Cu2TiF6 (space group P-31m) / HSE06 hybrid DFT / ρ_calc: 4.320 g/cc / mean nearest-neighbour (NN) spacing: 1.961 Å / a: 5.201 Å / unit cell dimension c: 4.741 Å / mean separation ⟨d⟩ between copper and its 6 closest neighbors: 2.243 Å